Calculated properties

Within HISS, the (010) surface of AgCu5 (Amm2) (3.9 Å film) is found to have a WF of 4.3 eV.
Within LDA, the (110) facet of intermetallic PtAu$_4$Cu$_5$ (P4/mmm) (7.9 Å film) is found to have a theoretical electronic band gap of 0.0 eV.
A neutral vacant iodine site (Va$_{\mathrm{I}}$) in a sheet of CdI$_2$ (cadmium iodide) (36-atom cell) was studied in HSE06, where its theoretical widest gap in the density of states around E$_F$ equals 3.302 eV and its theoretical energy separation between the highest filled and lowest empty states equals 0.000 eV.
Within HSE06, the (11-20) facet of intermetallic BaCuBi (P-6m2) (4.6 Å film) is found to have a theoretical electronic band gap of 0.9 eV.
The (010) facet of VNiSi (vanadium nickel silicide) (Pnma) (3.5 Å film) was studied in HSE06, where its density of states within about 0.2 eV of the Fermi energy equals 0.281 states/eV per atom, its spin polarisation of the electronic states near the Fermi level equals 23.52 % and its maximum atom-resolved spin moment equals 1.845 μB.
intermetallic Ni$_2$CuAl$_3$ (P4/mmm) was studied in PBEsol, where its formation enthalpy equals -0.5 eV per atom.
A cadmium-for-palladium substitution (Cd$_{\mathrm{Pd}}$) (9-fold site) in Pd$_3$Te$_2$ (palladium telluride) (Cmcm) (16.7% Cd) was studied in TM, where its density of states within about 0.4 eV of the Fermi energy equals 0.501 states/eV per atom.
A neutral vacant molybdenum site (Va$_{\mathrm{Mo}}$) (next to 4 Mo and 4 Ta) in intermetallic TaMo$_3$ (P4/mmm) (32-atom cell) was studied in HSE06, where its density of states within about 0.4 eV of the Fermi energy equals 0.503 states/eV per atom.
Within HSE06, the (110) facet of ordered SrMg$_{0.5}$Zn$_{0.5}$ (P4/mmm) (13.7 Å film) is found to have a density of states within about 0.2 eV of the Fermi energy of 0.718 states/eV per atom.
Ta substituting for V (site 2 of 2) in YInV2O8 (I-4m2) (1 in 6) was studied in r2SCAN+D3(BJ)-ATM, where its ΔE$_{sub}$ equals -0.6 eV.
Cd$_4$ZnSSe$_4$ (R3m) was studied in HISS, where its theoretical electronic band gap equals 2.0 eV.
Within HSE06, CsRbH2Cl4 (I422) is found to have a theoretical electronic band gap of 6.6 eV.
A silver-for-magnesium substitution (Ag$_{\mathrm{Mg}}$) in intermetallic MgPtCu$_4$ (F-43m) (1 in 4) was studied in r2SCAN, where its a equals 6.792 Å, its average of the 16 shortest interatomic distances from the doping site equals 2.858 Å and its relative change in mean atomic volume equals -0.114 %.
Within r2SCAN, Cs$_3$CdCl$_5$ (cesium cadmium chloride) (I4/mcm) is found to have an a of 9.211 Å and a c lattice constant of 15.35 Å.
A sodium-for-yttrium substitution (Na$_{\mathrm{Y}}$) in M'-YTaO$_4$ (1 in 4) was studied in HSE06 (remark: doubtful: it includes the strain energy of another functional's geometry), where its ΔE$_{sub}$ equals 10.8 eV.
The (100) surface of La2Pd2Sn (P4/mbm) (11.7 Å film) was studied in r2SCAN+SOC (remark: doubtful: it includes the strain energy of another functional's geometry), where its E$_{surf}$ equals 1.2 J m⁻².